Calculated properties

When the (110) surface of Ca2PtAu in P21/m (10.2 Å film) is calculated with HSE06, the theoretical band gap is 0.0 eV.
We ran PBEsol on the (100) surface of Sr2CdAs2 in Cmc21 (6.6 Å film) and found that its theoretical band gap is 0.3 eV.